Task: estimate the r2SCAN+rVV10 result for the m-ZrO2(001) surface (P21/c phase) (with water at a chemical potential of -1.5 eV from a free molecule's energy at 0 K, lowest termination found) (remark: not checked against measurements).
Answer: water coverage 3.7 H2O per nm²

Q: What does r2SCAN+rVV10 give for the (001) surface of antipolar orthorhombic (Pbca) HfO2 (long axis a, with water at a chemical potential of -1.5 eV from a free molecule's energy at 0 K, lowest termination found) (remark: not checked against measurements)?
A: The water coverage is 3.8 H2O per nm².